{"formula": "OsIr(102) slab", "sg": "P4/nmm", "xc": "RPBE", "remark": "on (102), next to Os", "dissociative adsorption barrier of gas-phase N2 (RPBE) [eV]": 1.57, "RPBE energy barrier for N2 dissociation from the molecularly adsorbed state [eV]": 1.90, "RPBE energy of the N2 dissociation transition state relative to the gas-phase molecule and clean surface [eV]": 1.57}
{"formula": "Zr3Ru4Bi(100) slab", "sg": "P4/mmm", "xc": "RPBE", "remark": "on the ZrRu side of (100), nearest to Ru", "dissociative adsorption barrier of gas-phase N2 (RPBE) [eV]": 0.15}
{"formula": "Ta6Ga2Ge9As(001) slab", "sg": "C2", "xc": "RPBE", "remark": "on (001), next to Ta", "dissociative adsorption barrier of gas-phase N2 (RPBE) [eV]": 1.27, "RPBE energy barrier for N2 dissociation from the molecularly adsorbed state [eV]": 1.87, "RPBE energy of the N2 dissociation transition state relative to the gas-phase molecule and clean surface [eV]": 1.27}
{"formula": "CaTbTl2", "sg": "P4/mmm", "case": "(100) surface", "xc": "RPBE", "remark": "on the TbTl side of (100), next to Tb and Tl", "dissociative adsorption barrier of gas-phase N2 (RPBE) [eV]": 0.32}
{"formula": "LaMg4Zn(10-10) slab", "sg": "P-6m2", "xc": "RPBE", "remark": "on the LaMg side of (10−10), nearest to La", "dissociative adsorption barrier of gas-phase N2 (RPBE) [eV]": 0.03}
{"formula": "VNi12CuZn2(111) slab", "sg": "I4/mmm", "xc": "RPBE", "remark": "on (111), next to Ni and V", "dissociative adsorption barrier of gas-phase N2 (RPBE) [eV]": 0.98, "RPBE energy barrier for N2 dissociation from the molecularly adsorbed state [eV]": 1.21, "RPBE energy of the N2 dissociation transition state relative to the gas-phase molecule and clean surface [eV]": 0.98, "E_ads(dissociated N2, adjacent fragments, RPBE) [eV]": -0.87}
{"formula": "LaNi2Zn3", "sg": "P6/mmm", "case": "(10-10) surface", "xc": "RPBE", "remark": "on the LaZn side of (10−10), next to La and Zn", "dissociative adsorption barrier of gas-phase N2 (RPBE) [eV]": 0.69, "RPBE energy barrier for N2 dissociation from the molecularly adsorbed state [eV]": 1.02, "RPBE energy of the N2 dissociation transition state relative to the gas-phase molecule and clean surface [eV]": 0.69, "E_ads(dissociated N2, adjacent fragments, RPBE) [eV]": -0.41}
{"formula": "Sc2Ni2In(010) slab", "sg": "Cmmm", "xc": "RPBE", "remark": "on the Sc side of (010), next to Ni and Sc", "dissociative adsorption barrier of gas-phase N2 (RPBE) [eV]": 0.05, "RPBE energy barrier for N2 dissociation from the molecularly adsorbed state [eV]": 1.12, "RPBE energy of the N2 dissociation transition state relative to the gas-phase molecule and clean surface [eV]": 0.05, "E_ads(dissociated N2, adjacent fragments, RPBE) [eV]": -1.57}